Ru3ThY2 (P-3m1)
functional: r2SCAN meta-GGA
permittivity at 633 nm (ε1): 2.5
permittivity at 633 nm (ε2): 14

CrIn3Pt12 (P4/mmm)
functional: r2SCAN meta-GGA
largest spin moment within a sphere: 2.98 μB

Ca2NiO6Ti (R-3)
functional: r²SCAN+U shifted to the HSE06 gap
refractive index at 589 nm (across c): 3.48
refractive index at 589 nm (along c): 3.32

FeRu2Ta3 (Cmmm)
functional: r2SCAN meta-GGA
sizes of spin moments (with spin-orbit coupling, Fe): 2.16 μB
net spin moment (with spin-orbit coupling): 2.09 μB per formula unit

Ag4Nd3Sn4 (Immm)
functional: r2SCAN meta-GGA
permittivity at 633 nm (ε1): 6.8
permittivity at 633 nm (ε2): 18

Al12Ca2Pd (P4/nbm)
functional: r2SCAN meta-GGA
interband ε2 (0.5 eV): 83
interband ε2 (0.75 eV): 49
interband ε2 (1 eV): 37
interband ε2 (1.25 eV): 30
interband ε2 (1.5 eV): 26
interband ε2 (2 eV): 28

Ge2S3SnY6 (C2/m)
functional: r2SCAN meta-GGA
colour CIELAB (L*): 67
colour CIELAB (a*): -2
colour CIELAB (b*): 2
colour CIELAB (C*): 3

NbPd2 (Immm)
functional: r2SCAN meta-GGA
unscreened plasma energy of free electrons: 6.00 eV
least unscreened plasma energy over polarisations: 4.47 eV
lowest plasmon: 10.58 eV
sunlight absorbed by an opaque piece: 40 %
daylight through a 10 nm film: 20 %
width of hyperbolic range: 0.00 eV

F5Fr (C2/c)
functional: r2SCAN meta-GGA
distance to the next valence band: 0.00 eV

C20H18N2O6 (P-1)
functional: r²SCAN+rVV10
energy above hull: 222 meV/atom
cohesive energy: 5.11 eV/atom
density: 1.56 g/cm³

NiPtSc2 (P4/mmm)
functional: r2SCAN meta-GGA
plasma frequency: 6.51 eV
rms Fermi velocity: 6.71 ×10⁵ m/s
resistivity times mean free path: 8.10 ×10⁻¹⁶ Ω m²
lowest plasma frequency: 6.31 eV
highest plasma frequency: 6.60 eV
resistivity times mean free path along best axis: 8.05 ×10⁻¹⁶ Ω m²

Ag2RaS4Si (I222)
functional: r2SCAN meta-GGA
energy above hull: 0.0 meV/atom
cohesive energy: 4.01 eV/atom
density: 5.14 g/cm³
formation energy with spin-orbit coupling: -1.042 eV/atom

CMg2SSc6 (Fm-3m)
functional: r2SCAN meta-GGA
mean Bader charge (Sc): 1.17 e
mean Bader charge (Mg): -1.11 e
mean Bader charge (C): -2.82 e
mean Bader charge (S): -1.99 e

CaInIrSn (Cmc21)
functional: r2SCAN meta-GGA
absorption of a small sphere in water (400 to 700 nm): 19 μm²/μm³
absorption of a small sphere in water (700 to 1350 nm): 6.4 μm²/μm³

AlPt2Y6 (Immm)
functional: r2SCAN meta-GGA
interband ε2 (0.5 eV): 63
interband ε2 (0.75 eV): 46
interband ε2 (1 eV): 39
interband ε2 (1.25 eV): 33
interband ε2 (1.5 eV): 25
interband ε2 (2 eV): 15

La8PdAl2 (C2/m)
functional: r2SCAN meta-GGA
states at the Fermi level per eV per atom of its element (La 5d): 0.84
states at the Fermi level per eV per atom of its element (La 4f): 0.10
states at the Fermi level per eV per atom of its element (Pd 4d): 0.20
states at the Fermi level per eV per atom of its element (Al 3p): 0.26

Sr2RhCu3As4 (P-4m2)
functional: r2SCAN meta-GGA
width of hyperbolic range: 0.00 eV
mean interband ε2 from 800 to 2500 nm: 34

Ag3Au2Bi2 (C2/m)
functional: r2SCAN meta-GGA
nearest neighbours (Ag–Au): 2.81 Å
nearest neighbours (Au–Bi): 3.00 Å

BiC2SSc4 (P-6m2)
functional: r2SCAN meta-GGA
states at Fermi level with spin-orbit coupling: 0.23 per eV per atom

AuCuMnPd (I-4m2)
functional: r2SCAN meta-GGA
log moment slope with log volume: 0.30
hydrostatic bulk modulus: 150 GPa

In3Ni8Y (R3m)
functional: r2SCAN meta-GGA
unscreened plasma energy of free electrons: 3.29 eV
least unscreened plasma energy over polarisations: 2.85 eV
lowest plasmon: 13.67 eV
plasmonic quality −ε1/ε2 at 633 nm: 0.61
sunlight absorbed by an opaque piece: 36 %
daylight through a 10 nm film: 32 %

Ti3SiN4 (Pm-3m)
functional: r2SCAN meta-GGA
absorption of a small sphere in water (400 to 700 nm): 37 μm²/μm³
absorption of a small sphere in water (700 to 1350 nm): 3.2 μm²/μm³

Al2Ba2Ge3 (C2/m)
functional: r2SCAN meta-GGA
unscreened plasma energy of free electrons: 1.87 eV
least unscreened plasma energy over polarisations: 1.07 eV
lowest plasmon: 11.52 eV
sunlight absorbed by an opaque piece: 59 %
daylight through a 10 nm film: 32 %
width of hyperbolic range: 0.03 eV

N2Nd4Te3 (Pnma)
functional: r²SCAN+rVV10
remark: 4f levels left out
calculated band gap: 0.98 eV